Relaxed structures from a DFT study of Ag on Al's site in GaAl7N8 (Cm)

They can include metastable forms and reference structures, such as a clean host or a free molecule. Learned potentials proposed many of the starting structures, and made any amorphous part.

A periodic cell (AgAl55Ga8N64, atomic moments summing to 1.5 μB), relaxed in r2SCAN with forces of up to 0.11 eV/Å left:
128
Lattice="-10.0192 -6.2314 0.0014 10.0192 -6.2314 -0.0014 -0.0004 -6.2314 10.7936" pbc="T T T"
N -1.902 -9.35 0.001
Al 0.002 -9.345 0
N -6.914 -6.232 0.012
Al -5.003 -6.232 0.008
Al 5.005 -6.231 -0.001
N 8.054 -6.232 -0.001
Ga 10.008 -6.232 0.005
N -1.901 -3.114 0.002
Al 0.003 -3.118 -0.001
Al -2.514 -10.901 0.904
N 0.611 -10.87 0.922
Al 2.502 -10.884 0.88
Al -7.515 -7.815 0.882
N -4.378 -7.759 0.912
Al -2.494 -7.793 0.902
N 0.613 -7.822 0.926
Al 2.511 -7.781 0.907
N 5.615 -7.756 0.922
Al 7.506 -7.795 0.903
N -4.38 -4.704 0.912
Al -2.494 -4.67 0.902
Al 2.511 -4.68 0.908
N 5.615 -4.705 0.921
N 0.613 -4.641 0.926
N 0.611 -1.593 0.921
N 3.186 -10.66 2.591
N -6.834 -8.034 2.588
N -1.913 -10.892 2.695
Al -0.02 -10.87 2.689
Al 5.037 -10.872 2.69
Al -4.988 -7.825 2.69
N -1.906 -7.791 2.703
Al -0.006 -7.783 2.702
Al 5.011 -7.78 2.705
N 8.108 -7.804 2.694
N 3.112 -7.746 2.7
N -1.906 -4.672 2.702
Al -0.005 -4.68 2.701
N 3.111 -4.72 2.701
Al 5.009 -4.681 2.704
Al -0.018 -1.594 2.687
Ag 2.537 -12.465 3.521
Al -2.476 -12.464 3.6
N 0.369 -12.463 3.604
Al -7.505 -9.405 3.597
N -4.398 -9.363 3.611
Al -2.511 -9.349 3.602
N 0.616 -9.335 3.564
Al 2.512 -9.287 3.6
N 5.619 -9.331 3.609
Al 7.508 -9.347 3.6
N -4.41 -6.233 3.553
Al -2.498 -6.232 3.595
N 0.583 -6.232 3.603
Al 2.489 -6.233 3.599
N 5.646 -6.23 3.563
N 0.617 -3.128 3.564
N -1.924 -12.463 5.417
Al -0.025 -12.462 5.437
N -6.917 -9.362 5.402
Al -5.007 -9.351 5.399
N -1.955 -9.35 5.402
Ga -0.007 -9.344 5.399
N 3.104 -9.333 5.401
Al 5.014 -9.342 5.399
N 8.064 -9.345 5.399
Ga 10.012 -9.35 5.397
Ga -4.972 -6.231 5.411
N -1.912 -6.231 5.399
Al -0.003 -6.231 5.401
N 3.049 -6.232 5.399
Ga 5.007 -6.231 5.393
N 3.125 -12.461 5.608
Al 2.494 -14.062 6.321
Al -2.515 -14.021 6.311
N 0.609 -13.992 6.324
Al -7.514 -10.912 6.311
N -4.403 -10.873 6.327
Al -2.515 -10.905 6.312
N 0.609 -10.933 6.324
Al 2.494 -10.863 6.324
N 5.636 -10.861 6.324
Al 7.523 -10.903 6.308
N -4.384 -7.832 6.324
Al -2.496 -7.791 6.309
N 0.609 -7.753 6.325
Al 2.504 -7.784 6.31
N 5.616 -7.82 6.326
N 0.61 -4.708 6.324
Al -5.012 -14.021 8.104
N -1.902 -14.018 8.101
Al -0.004 -14.021 8.104
N 3.112 -14.034 8.105
N -6.913 -10.905 8.103
Al -5.012 -10.905 8.103
N -1.901 -10.909 8.102
Al -0.004 -10.905 8.104
N 3.112 -10.893 8.106
Al 5.011 -10.9 8.099
N 8.121 -10.911 8.101
Al -5.008 -7.794 8.099
N -1.899 -7.785 8.102
Al -0.001 -7.785 8.104
N 3.107 -7.789 8.101
Al -0.001 -4.678 8.103
Al -2.49 -15.58 8.996
N 0.588 -15.58 8.993
Al 2.49 -15.58 8.985
Al -7.5 -12.463 9.002
N -4.421 -12.463 8.998
Al -2.517 -12.463 8.993
N 0.625 -12.463 8.954
Al 2.522 -12.463 8.988
N 5.597 -12.463 8.991
Al 7.501 -12.463 8.991
N -4.384 -9.348 8.957
Al -2.491 -9.347 8.996
N 0.587 -9.346 8.993
Al 2.49 -9.346 8.982
N 5.636 -9.346 8.956
N 0.623 -6.231 8.965
N 3.05 -15.561 10.766
Ga 5.001 -15.578 10.789
N -1.95 -12.463 10.79
Ga 0.002 -12.463 10.791
N 3.101 -12.462 10.788
N 3.049 -9.367 10.761
Ga 4.999 -9.346 10.789

A periodic cell (AgAl55Ga8N64, charge -1, atomic moments summing to 0.8 μB), relaxed in r2SCAN:
128
Lattice="-10.0192 -6.2314 0.0014 10.0192 -6.2314 -0.0014 -0.0004 -6.2314 10.7936" pbc="T T T"
N -1.899 -9.351 0.003
Al 0.006 -9.352 0.007
Ga 4.989 -9.355 0.001
Al -5.003 -6.231 0.006
Ga 0.011 -6.231 0.001
N 3.1 -6.231 -0.001
Al 5.002 -6.231 0
N 8.049 -6.232 0.001
Ga 10.008 -6.231 0.011
N -1.899 -3.113 0.003
Al 0.006 -3.111 0.007
Ga 4.989 -3.107 0.001
Al -2.519 -10.898 0.908
N 0.609 -10.874 0.928
Al 2.514 -10.89 0.893
Al -7.506 -7.805 0.893
N -4.364 -7.754 0.904
Al -2.489 -7.791 0.903
N 0.613 -7.824 0.929
Al 2.515 -7.791 0.909
N 5.609 -7.759 0.922
Al 7.5 -7.796 0.906
N -4.364 -4.708 0.904
Al -2.489 -4.672 0.903
Al 2.515 -4.672 0.909
N 5.609 -4.703 0.921
N 0.613 -4.638 0.929
N 0.608 -1.588 0.927
N 3.205 -10.663 2.555
N -6.816 -8.031 2.555
Al -5.014 -10.907 2.71
N -1.92 -10.888 2.694
Al -0.017 -10.884 2.703
Al 5.014 -10.881 2.679
Al -5.006 -7.812 2.68
N -1.9 -7.79 2.706
Al 0 -7.789 2.707
Al 5.005 -7.787 2.709
N 8.099 -7.808 2.692
N 3.108 -7.745 2.704
N -1.9 -4.674 2.706
Al 0 -4.674 2.708
N 3.108 -4.718 2.704
Al -0.018 -1.58 2.702
Al -2.468 -12.463 3.606
N 0.316 -12.464 3.634
Ag 2.476 -12.463 3.594
Al -7.492 -9.369 3.582
N -4.399 -9.357 3.611
Al -2.515 -9.347 3.602
N 0.619 -9.339 3.567
Al 2.528 -9.325 3.581
N 5.621 -9.337 3.61
Al 7.505 -9.348 3.6
N -4.403 -6.231 3.556
Al -2.506 -6.232 3.599
N 0.582 -6.232 3.605
Al 2.489 -6.231 3.599
N 5.646 -6.231 3.564
N 0.619 -3.124 3.567
Ga -0.004 -15.576 5.399
N -1.946 -12.463 5.436
Al -0.04 -12.463 5.446
Ga 4.996 -12.462 5.404
N -6.922 -9.354 5.402
Al -5.014 -9.344 5.396
N -1.956 -9.348 5.404
Ga -0.004 -9.349 5.399
N 3.098 -9.34 5.401
Al 5.005 -9.349 5.395
N 8.063 -9.347 5.402
N -1.91 -6.231 5.402
Al -0.004 -6.231 5.402
N 3.047 -6.231 5.4
Ga 5.006 -6.231 5.393
N 3.098 -12.462 5.661
Al -2.521 -14.024 6.316
N 0.597 -13.994 6.336
Al 2.491 -14.047 6.332
Al -7.514 -10.903 6.304
N -4.41 -10.869 6.327
Al -2.521 -10.902 6.316
N 0.596 -10.931 6.336
Al 2.491 -10.878 6.332
N 5.631 -10.864 6.323
Al 7.513 -10.906 6.307
N -4.389 -7.829 6.324
Al -2.506 -7.788 6.309
N 0.608 -7.753 6.326
Al 2.505 -7.79 6.303
N 5.61 -7.824 6.325
N 0.608 -4.709 6.325
N -1.905 -14.021 8.108
Al -0.006 -14.023 8.11
N 3.106 -14.044 8.121
N -6.917 -10.907 8.098
Al -5.016 -10.904 8.103
N -1.905 -10.905 8.108
Al -0.006 -10.903 8.11
N 3.106 -10.882 8.121
Al 5.001 -10.897 8.096
N 8.118 -10.912 8.102
Al 10.016 -10.91 8.102
Al -5.018 -7.797 8.097
N -1.902 -7.783 8.103
Al -0.004 -7.784 8.103
N 3.103 -7.788 8.097
Al 5.003 -7.79 8.101
Al -2.495 -15.582 9
N 0.582 -15.584 8.998
Al 2.487 -15.583 8.985
Al -7.501 -12.463 9.001
N -4.418 -12.463 8.993
Al -2.516 -12.463 8.995
N 0.624 -12.463 8.956
Al 2.525 -12.463 8.988
N 5.591 -12.463 8.989
Al 7.495 -12.463 8.993
N -4.386 -9.349 8.959
Al -2.495 -9.344 9.001
N 0.582 -9.342 8.997
Al 2.487 -9.343 8.985
N 5.633 -9.345 8.957
N 0.619 -6.231 8.965
N 3.041 -15.564 10.754
N -6.911 -12.463 10.79
N -1.939 -12.463 10.79
N 3.041 -9.362 10.754

A periodic cell (AgAl55Ga8N64, charge +1, atomic moments summing to 2.3 μB), relaxed in r2SCAN:
128
Lattice="-10.0192 -6.2314 0.0014 10.0192 -6.2314 -0.0014 -0.0004 -6.2314 10.7936" pbc="T T T"
N -1.901 -9.35 0
N 3.103 -6.231 0.001
N -1.901 -3.113 0.001
Al 2.49 -10.899 0.846
Al -7.529 -7.795 0.848
Al -2.516 -10.9 0.897
N 0.61 -10.875 0.92
N -4.376 -7.756 0.909
Al -2.486 -7.792 0.896
N 0.612 -7.823 0.923
Al 2.507 -7.781 0.905
N 5.615 -7.758 0.919
Al 7.503 -7.794 0.896
N -4.376 -4.706 0.908
Al -2.486 -4.671 0.896
Al 2.507 -4.681 0.905
N 5.615 -4.704 0.918
N 0.612 -4.638 0.924
N 0.61 -1.587 0.92
N 3.193 -10.721 2.587
N -6.826 -7.973 2.589
N -1.92 -10.894 2.694
Al -0.037 -10.864 2.677
Al -4.939 -7.81 2.688
N -1.903 -7.792 2.701
Al -0.002 -7.785 2.698
N 3.112 -7.767 2.699
Al 5.014 -7.782 2.699
N 8.099 -7.801 2.693
Al -4.94 -4.653 2.687
N -1.904 -4.671 2.701
Al -0.002 -4.677 2.698
N 3.112 -4.696 2.699
Al 5.014 -4.681 2.699
Al -0.037 -1.599 2.677
Al -2.489 -12.463 3.598
N 0.366 -12.463 3.603
Ag 2.499 -12.462 3.594
Al -7.512 -9.405 3.612
N -4.405 -9.358 3.605
Al -2.509 -9.347 3.602
N 0.621 -9.346 3.562
Al 2.507 -9.29 3.61
N 5.614 -9.337 3.604
Al 7.51 -9.348 3.6
N -4.399 -6.231 3.563
Al -2.479 -6.232 3.599
N 0.586 -6.231 3.597
Al 2.492 -6.231 3.597
N 5.636 -6.231 3.561
N 0.621 -3.117 3.562
N -1.93 -12.463 5.413
Al -5.002 -9.351 5.401
N -1.954 -9.351 5.398
N -6.915 -9.35 5.4
Ga -0.01 -9.345 5.402
N 3.104 -9.345 5.399
Al 5.017 -9.342 5.399
N 8.065 -9.344 5.397
Ga 10.009 -9.349 5.4
Ga -4.946 -6.231 5.425
N -1.907 -6.231 5.4
Al 0.003 -6.231 5.4
N 3.05 -6.232 5.395
Ga 5.006 -6.231 5.394
Al -0.041 -12.462 5.45
N 3.138 -12.463 5.617
Al 2.492 -14.071 6.344
Al -2.516 -14.024 6.312
N 0.612 -13.988 6.324
Al -7.514 -10.911 6.308
N -4.404 -10.873 6.323
Al -2.516 -10.902 6.312
N 0.612 -10.936 6.323
Al 2.493 -10.856 6.345
N 5.639 -10.858 6.326
Al 7.531 -10.903 6.309
N -4.38 -7.835 6.327
Al -2.488 -7.792 6.31
N 0.612 -7.757 6.321
Al 2.506 -7.784 6.306
N 5.615 -7.82 6.321
N 0.612 -4.705 6.321
Al -5.008 -14.021 8.1
N -1.9 -14.018 8.099
Al -0.005 -14.02 8.107
N 3.117 -14.033 8.116
Al -10.018 -10.908 8.102
N -6.91 -10.903 8.097
Al -5.008 -10.904 8.1
N -1.9 -10.908 8.099
Al -0.005 -10.906 8.107
N 3.117 -10.893 8.116
Al 5.019 -10.9 8.104
N 8.124 -10.909 8.1
Al -5 -7.794 8.105
N -1.895 -7.785 8.101
Al 0.001 -7.786 8.101
N 3.11 -7.792 8.096
Al -2.488 -15.58 8.994
N 0.591 -15.578 8.994
Al 2.49 -15.586 8.985
Al -7.499 -12.463 8.985
N -4.419 -12.463 8.992
Al -2.515 -12.463 8.989
N 0.628 -12.463 8.953
Al 2.523 -12.463 8.998
N 5.6 -12.463 8.992
Al 7.504 -12.463 8.987
N -4.382 -9.35 8.956
Al -2.488 -9.346 8.994
N 0.591 -9.347 8.994
Al 2.491 -9.34 8.986
N 5.637 -9.344 8.954
N 0.626 -6.231 8.96
Al -0.001 -15.575 10.789
N 3.054 -15.568 10.777
N -6.909 -12.463 10.792
Al -4.995 -12.463 10.789
N -1.948 -12.463 10.787
Ga 0.003 -12.462 10.788
Al 5.006 -12.463 10.792
N 8.051 -12.463 10.79
Ga 9.997 -12.462 10.785
N 3.054 -9.357 10.777
Ga -5.009 -9.346 10.785
Al -0.001 -9.35 10.789
Ga 5.01 -9.348 10.784

A periodic cell (AgAl27Ga4N32, charge +2), relaxed in HSE06:
64
Lattice="-5.0094 -6.2314 -5.3961 5.0094 -6.2314 5.3961 -5.0098 -6.2314 5.3975" pbc="T T T"
Al -5.021 -7.827 -2.717
Al -2.516 -9.367 -1.768
N -4.388 -9.332 -1.828
N -4.52 -6.222 -1.73
Ag -2.432 -6.221 -1.722
Al -5 -12.453 -0.007
N -6.971 -9.323 -0.005
Ga -5.024 -9.339 0.004
N -1.908 -9.327 0.008
Al -0.003 -9.328 0.003
Ga 0.025 -6.222 0.032
N -1.907 -3.117 0.008
Al -0.002 -3.115 0.003
N -1.971 -6.222 0.249
Al -7.541 -10.902 0.814
N -4.376 -10.925 0.9
Al -2.489 -10.905 0.89
N 0.601 -10.867 0.917
N -4.42 -7.768 0.948
N 0.599 -7.811 0.929
N 0.599 -4.633 0.93
N 0.6 -1.576 0.917
Al -2.546 -7.849 0.986
Al -2.546 -4.593 0.987
N -6.85 -14.11 2.565
N -6.849 -10.796 2.564
Al -4.932 -14.018 2.669
N -1.903 -14.002 2.701
Al -4.931 -10.889 2.669
N -1.902 -10.904 2.701
Al -0.011 -10.848 2.679
Al -5.011 -7.783 2.727
N -1.9 -7.806 2.739
Al -0.004 -7.779 2.714
Al -0.004 -4.665 2.715
N -1.9 -4.639 2.739
N -4.419 -15.558 3.603
Al -2.513 -15.554 3.603
N -4.42 -12.454 3.572
Al -2.49 -12.453 3.615
Al -2.514 -9.353 3.604
N -4.42 -9.348 3.603
N 0.621 -9.343 3.568
Al 2.493 -9.309 3.629
N -4.389 -6.222 3.563
Al -2.494 -6.222 3.585
N 0.586 -6.222 3.593
Al 2.478 -6.222 3.604
N -1.922 -12.454 5.42
N -1.96 -9.352 5.392
Ga -0.014 -9.336 5.4
N -1.9 -6.222 5.378
N 3.058 -6.223 5.386
Ga 4.995 -6.222 5.385
Al -0.029 -12.454 5.504
Al -2.533 -7.773 6.21
Al -2.511 -14.015 6.313
Al -2.512 -10.891 6.313
N 0.589 -10.908 6.345
Al 2.519 -7.771 6.287
N 0.632 -7.749 6.296
N -1.903 -14.012 8.103
N -1.903 -10.895 8.102
Al -0.002 -10.891 8.123

A periodic cell (AgAl27Ga4N32, charge +2, net moment 2 μB), relaxed in HSE06 with forces of up to 0.13 eV/Å left:
64
Lattice="-5.0094 -6.2314 -5.3961 5.0094 -6.2314 5.3961 -5.0098 -6.2314 5.3975" pbc="T T T"
Al -5.026 -7.843 -2.727
Al -2.518 -9.41 -1.762
N -4.393 -9.345 -1.827
N -4.539 -6.222 -1.784
Ag -2.474 -6.222 -1.792
N -6.915 -12.454 0.005
Al -5.005 -12.453 -0.001
N -1.959 -12.454 -0.004
Ga -0.015 -12.453 -0.004
N -6.966 -9.322 -0.007
Ga -5.025 -9.341 0.004
N -1.909 -9.342 0.014
Al 0 -9.332 0.001
N -1.908 -3.101 0.013
Al 0.001 -3.112 0
N -1.915 -6.221 0.232
Al -7.544 -10.889 0.83
N -4.389 -10.924 0.913
Al -2.495 -10.908 0.903
N 0.601 -10.864 0.915
N -4.414 -7.762 0.936
N 0.61 -7.813 0.931
N 0.61 -4.631 0.931
N 0.6 -1.579 0.916
Al -2.54 -7.854 0.968
Al -2.54 -4.589 0.967
N -6.856 -14.217 2.589
N -6.855 -10.69 2.589
Al -4.939 -14.034 2.688
N -1.906 -14.006 2.708
Al -4.939 -10.873 2.688
N -1.906 -10.9 2.708
Al -0.016 -10.832 2.669
Al -5.011 -7.774 2.725
N -1.901 -7.794 2.726
Al -0.006 -7.772 2.712
N -1.901 -4.651 2.726
Al -0.006 -4.672 2.712
N -4.412 -15.569 3.606
Al -2.511 -15.563 3.604
N -4.431 -12.454 3.568
Al -2.495 -12.453 3.61
N -4.412 -9.338 3.605
Al -2.511 -9.344 3.605
N 0.616 -9.33 3.569
Al 2.491 -9.265 3.635
N -4.387 -6.222 3.572
Al -2.496 -6.222 3.595
N 0.589 -6.222 3.597
Al 2.486 -6.222 3.598
Ga -4.95 -12.453 5.429
N -1.924 -12.454 5.413
N -1.955 -9.353 5.39
Ga -0.015 -9.335 5.4
Al -0.03 -12.454 5.485
Al -2.535 -7.786 6.226
Al -2.501 -14.018 6.32
Al -2.501 -10.888 6.319
N 0.595 -10.914 6.332
N 0.619 -7.75 6.309
Al 2.514 -7.768 6.3
N -1.901 -13.993 8.108
N -1.901 -10.913 8.107
Al -0.002 -10.9 8.121

A periodic cell (AgAl27Ga4N32, charge +1, net moment 3 μB), relaxed in HSE06 with forces of up to 0.13 eV/Å left:
64
Lattice="-5.0094 -6.2314 -5.3961 5.0094 -6.2314 5.3961 -5.0098 -6.2314 5.3975" pbc="T T T"
Al -5.045 -7.829 -2.719
Al -2.507 -9.395 -1.778
N -4.391 -9.346 -1.835
N -4.64 -6.23 -1.791
Ag -2.51 -6.23 -1.81
N -6.963 -9.332 -0.009
Ga -5.019 -9.345 0.001
N -1.904 -9.347 0.003
N -1.904 -3.113 0.003
N -1.874 -6.23 0.22
Al -7.528 -10.898 0.85
N -4.382 -10.935 0.904
Al -2.497 -10.907 0.892
N 0.608 -10.871 0.918
N -4.399 -7.76 0.93
Al -2.517 -7.841 0.948
N 0.625 -7.831 0.928
Al -2.517 -4.62 0.948
N 0.625 -4.63 0.928
N 0.608 -1.589 0.918
N -6.827 -14.206 2.592
N -6.827 -10.717 2.592
Al -4.937 -14.038 2.689
N -1.925 -14.031 2.691
Al -4.937 -10.885 2.689
N -1.925 -10.892 2.691
Al -0.035 -10.863 2.677
Al -5.006 -7.787 2.716
N -1.895 -7.8 2.721
Al 0.002 -7.783 2.703
N -1.895 -4.661 2.721
Al 0.002 -4.678 2.703
N -4.401 -15.585 3.606
Al -2.509 -15.576 3.599
N -4.391 -12.461 3.56
Al -2.469 -12.461 3.602
N -4.401 -9.338 3.607
Al -2.51 -9.347 3.6
N 0.618 -9.346 3.561
Al 2.502 -9.296 3.618
N -4.381 -6.23 3.563
Al -2.486 -6.23 3.591
N 0.591 -6.23 3.597
Al 2.491 -6.23 3.596
Al -5.007 -15.572 5.396
Ga -4.947 -12.462 5.416
N -1.932 -12.461 5.42
Al -5.007 -9.351 5.396
N -1.954 -9.359 5.387
Ga -0.01 -9.347 5.397
N -1.906 -6.23 5.396
Al 0.003 -6.23 5.395
N 3.058 -6.23 5.39
Ga 5.003 -6.23 5.392
Al -0.04 -12.462 5.455
Al -2.518 -7.793 6.246
Al -2.497 -14.024 6.317
Al -2.498 -10.899 6.317
N 0.61 -10.932 6.325
N 0.627 -7.757 6.3
Al 2.513 -7.784 6.288
N -1.895 -14.002 8.107
N -1.894 -10.921 8.107
Al 0.004 -10.905 8.112

A periodic cell (AgAl27Ga4N32, net moment 2 μB), relaxed in HSE06:
64
Lattice="-5.0094 -6.2314 -5.3961 5.0094 -6.2314 5.3961 -5.0098 -6.2314 5.3975" pbc="T T T"
Al -5.034 -7.819 -2.719
Al -2.494 -9.367 -1.792
N -4.382 -9.337 -1.835
N -4.641 -6.23 -1.788
Ag -2.478 -6.227 -1.763
N -6.961 -9.322 -0.02
Ga -5.017 -9.342 -0.002
N -1.901 -9.339 0.004
Ga 0.001 -6.231 0.035
N -1.901 -3.122 0.004
N -1.899 -6.232 0.281
Al -7.52 -10.893 0.848
N -4.378 -10.935 0.896
Al -2.495 -10.903 0.888
N 0.607 -10.873 0.911
N -4.404 -7.767 0.937
N 0.625 -7.83 0.933
N 0.624 -4.63 0.933
N 0.607 -1.587 0.911
Al -2.507 -7.812 0.961
Al -2.507 -4.65 0.96
N -6.832 -14.192 2.558
N -6.832 -10.73 2.556
Al -4.963 -14.028 2.679
N -1.921 -14.024 2.686
Al -4.964 -10.895 2.678
N -1.92 -10.899 2.687
Al -0.024 -10.872 2.677
Al -5.007 -7.789 2.715
N -1.894 -7.82 2.746
Al 0 -7.794 2.706
Al 0 -4.667 2.706
N -1.894 -4.641 2.745
N -4.411 -15.577 3.603
Al -2.516 -15.564 3.598
N -4.402 -12.461 3.569
Al -2.483 -12.461 3.603
Al -2.516 -9.36 3.599
N 0.628 -9.354 3.561
N -4.411 -9.346 3.603
Al 2.516 -9.325 3.603
N -4.378 -6.23 3.559
Al -2.479 -6.23 3.587
N 0.59 -6.23 3.591
Al 2.491 -6.23 3.595
Al -5.005 -15.567 5.398
N -1.922 -12.461 5.419
Al -5.005 -9.357 5.397
N -1.951 -9.369 5.378
Ga -0.007 -9.35 5.394
N -1.901 -6.23 5.388
Al 0.006 -6.23 5.39
N 3.062 -6.23 5.388
Al -0.019 -12.462 5.452
Al -2.512 -7.798 6.245
Al -2.501 -14.021 6.315
Al -2.501 -10.902 6.315
N 0.605 -10.925 6.333
N 0.631 -7.757 6.293
Al 2.514 -7.789 6.284
N -1.895 -14.001 8.108
N -1.895 -10.921 8.108
Al 0.003 -10.903 8.111
Ga -0.003 -12.462 10.784

A periodic cell (AgAl27Ga4N32, charge -1, net moment 1 μB), relaxed in HSE06:
64
Lattice="-5.0094 -6.2314 -5.3961 5.0094 -6.2314 5.3961 -5.0098 -6.2314 5.3975" pbc="T T T"
Al -5.021 -7.812 -2.702
Al -2.477 -9.359 -1.814
N -4.381 -9.347 -1.834
N -4.668 -6.23 -1.768
Ag -2.523 -6.23 -1.791
Al -2.477 -3.101 -1.814
Al -5.005 -12.461 0.001
N -6.962 -9.314 -0.033
Ga -5.02 -9.346 -0.003
N -1.897 -9.345 0.004
Ga -0.003 -6.23 0.011
N -1.897 -3.115 0.004
N -1.904 -6.23 0.273
Al -7.499 -10.881 0.884
N -4.372 -10.935 0.895
Al -2.493 -10.903 0.89
N 0.614 -10.873 0.919
N -4.409 -7.767 0.94
Al -2.511 -7.813 0.943
N 0.62 -7.827 0.93
Al -2.511 -4.647 0.943
N 0.62 -4.633 0.93
N 0.614 -1.588 0.919
N -6.814 -14.253 2.552
N -6.814 -10.671 2.552
Al -4.998 -14.04 2.678
N -1.916 -14.027 2.683
Al -4.998 -10.883 2.678
N -1.916 -10.896 2.683
Al -0.012 -10.88 2.694
Al -5.016 -7.79 2.719
N -1.896 -7.815 2.735
Al -0.001 -7.793 2.704
Al -0.001 -4.667 2.705
N -1.896 -4.645 2.735
N -4.401 -15.585 3.609
Al -2.514 -15.564 3.593
N -4.395 -12.462 3.557
Al -2.478 -12.461 3.6
Al -2.514 -9.359 3.593
N -4.401 -9.338 3.609
N 0.628 -9.345 3.562
N -4.376 -6.23 3.563
Al -2.478 -6.23 3.593
N 0.584 -6.23 3.594
Al 2.49 -6.23 3.6
Al -5.001 -15.572 5.399
N -1.935 -12.462 5.425
Al -0.029 -12.462 5.449
Al -5.001 -9.351 5.399
N -1.952 -9.378 5.364
Ga -0.01 -9.346 5.393
Ga -5.001 -6.23 5.397
N -1.9 -6.23 5.393
N 3.07 -6.23 5.393
Al -2.501 -14.022 6.321
Al -2.502 -10.901 6.321
N 0.6 -10.925 6.336
Al -2.49 -7.81 6.281
N 0.637 -7.756 6.291
Al 2.516 -7.789 6.286
N -1.901 -13.98 8.114
N -1.901 -10.943 8.114
Al -0.006 -10.902 8.115

A periodic cell (AgAl27Ga4N32, charge -2), relaxed in HSE06:
64
Lattice="-5.0094 -6.2314 -5.3961 5.0094 -6.2314 5.3961 -5.0098 -6.2314 5.3975" pbc="T T T"
Ga -5.002 -6.242 -5.384
Al -5.046 -7.811 -2.693
N -4.387 -9.356 -1.831
Al -2.477 -9.351 -1.809
N -4.867 -6.242 -1.78
Ag -2.634 -6.245 -1.819
Al -2.477 -3.134 -1.808
Ga -5.022 -9.353 0.003
N -1.901 -9.353 0.007
Al 0.004 -9.354 0.01
N -6.964 -9.328 -0.024
N -1.901 -3.13 0.007
Al 0.004 -3.13 0.009
N -1.85 -6.242 0.281
Al -7.499 -10.899 0.912
N -4.38 -10.948 0.893
Al -2.506 -10.904 0.891
N 0.61 -10.884 0.926
N 0.624 -7.852 0.942
N -4.406 -7.774 0.944
Al -2.496 -7.796 0.932
Al -2.495 -4.687 0.932
N 0.624 -4.632 0.941
N 0.61 -1.6 0.926
N -6.784 -14.27 2.559
N -6.786 -10.678 2.56
N -1.945 -14.077 2.668
Al -4.982 -14.035 2.697
Al -4.983 -10.912 2.698
N -1.945 -10.869 2.668
Al -0.037 -10.904 2.703
Al -5.02 -7.804 2.722
N -1.902 -7.823 2.745
Al -0.008 -7.807 2.706
N -1.902 -4.661 2.745
Al -0.008 -4.676 2.706
N -4.404 -15.604 3.621
Al -2.525 -15.585 3.6
N -4.333 -12.474 3.565
Al -2.376 -12.473 3.605
Al -2.525 -9.362 3.6
N 0.623 -9.359 3.565
N -4.405 -9.342 3.621
N -4.382 -6.242 3.569
Al -2.483 -6.242 3.598
N 0.581 -6.242 3.597
Al 2.487 -6.241 3.608
Ga -5 -12.473 5.4
Al -0.042 -12.473 5.432
N -1.955 -9.387 5.372
Ga -0.013 -9.362 5.399
N -1.907 -6.242 5.398
Al -0.004 -6.242 5.401
N 3.065 -6.242 5.402
N -1.953 -12.473 5.472
Al -2.508 -14.037 6.336
Al -2.508 -10.909 6.335
N 0.604 -10.942 6.34
Al -2.49 -7.817 6.308
N 0.63 -7.767 6.288
Al 2.503 -7.81 6.287
N -1.905 -13.996 8.131
N -1.904 -10.951 8.13
Al -0.01 -10.911 8.118

A periodic cell (AgAl27Ga4N32, charge -4), relaxed in HSE06:
64
Lattice="-5.0094 -6.2314 -5.3961 5.0094 -6.2314 5.3961 -5.0098 -6.2314 5.3975" pbc="T T T"
Al -5.099 -7.855 -2.678
Ag -2.581 -6.032 -1.942
N -4.414 -9.368 -1.802
Al -2.506 -9.329 -1.784
Al -2.502 -3.276 -1.848
N -7.034 -9.329 -0.082
N -1.904 -9.333 0.003
N -1.892 -3.152 -0.017
Al 0.013 -3.132 0.015
Ga -5.103 -9.409 0.091
N -1.864 -6.275 0.206
N -4.266 -10.994 0.837
Al -2.418 -10.909 0.897
N 0.555 -10.869 0.861
N 0.597 -7.851 0.934
Al -2.513 -7.802 0.935
Al -2.512 -4.719 0.869
N -4.42 -7.801 0.963
N 0.596 -4.636 0.96
N 0.6 -1.607 0.954
Al -7.526 -10.942 1.053
N -6.382 -10.21 2.289
N -6.793 -14.219 2.623
N -1.992 -14.145 2.608
Al -4.971 -14.016 2.7
Al -4.777 -10.867 2.672
N -1.908 -10.844 2.671
Al -5.103 -7.93 2.722
N -1.899 -7.799 2.735
Al -0.016 -7.79 2.701
N -1.936 -4.692 2.707
Al -0.042 -4.672 2.72
Al 0.189 -10.998 2.751
N -4.413 -6.289 3.548
N -4.437 -15.612 3.59
Al -2.565 -15.613 3.564
N -4.278 -12.475 3.564
Al -2.204 -12.489 3.619
Al -2.437 -9.352 3.628
N 0.573 -9.306 3.581
Al -2.516 -6.251 3.6
N 0.56 -6.225 3.594
Al 2.462 -6.226 3.623
N -0.186 -12.566 3.682
N -4.288 -9.324 3.698
Al -5.018 -15.577 5.384
Ga -4.993 -12.474 5.374
N -1.95 -9.368 5.434
Ga -0.019 -9.369 5.407
Ga -4.998 -6.256 5.396
N 3.081 -6.262 5.398
N -1.904 -6.237 5.394
Al -0.002 -6.241 5.397
Al -0.101 -12.511 5.484
N -2.009 -12.471 5.565
Al 2.491 -7.833 6.247
N 0.585 -10.965 6.344
N 0.617 -7.771 6.285
Al -2.532 -14.071 6.364
Al -2.536 -10.899 6.368
Al -2.501 -7.769 6.365
Al -0.032 -10.938 8.124
N -1.978 -13.965 8.169
N -1.927 -10.921 8.158
